DFT results

RuCp2 adsorbed on bare CoSi2(111), ending in a Si-Co-Si trilayer, undissociated, 0.91 molecules/nm²
functional: r2SCAN+rVV10
shortest nonbonded distance from Ru of the adsorbed species to Si of the substrate surface: 4.08 Å
largest adsorption-induced change in Ru-C bond length: 0.022 Å